Simulation summary

- NbInC2 (space group No. 186): vdW-DF-C09 calculated smallest direct gap 0.942 eV